| compound | symmetry | method | remark | formation energy per atom [eV per atom] |
|---|---|---|---|---|
| Ta3Nb4CN6 | P3m1 | LAK | doubtful: it includes the strain energy of another functional's geometry | -1.12 |